First-principles data

r2SCAN meta-GGA predicts that SrAcVTcO6 (P-1) has a largest atomic moment of 1.49 μB, a magnetisation of 0.09 T and a lead of parallel spins over the best other order of -231 meV per magnetic atom.

r2SCAN meta-GGA predicts that orthorhombic potassium nickel antimonide K₂NiSb₂ (Cmcm) has a volume of 31 Å³/atom.